* Ag2Sc3 (#139): r2SCAN average Bader charge of Sc 1.21 e, average Bader charge of Ag -1.69 e
* IrAlSr2O6 (#225): r2SCAN reflectivity (450 nm) 16 %, reflectivity (550 nm) 12 %, reflectivity (633 nm) 8 %, reflectivity (650 nm) 6 %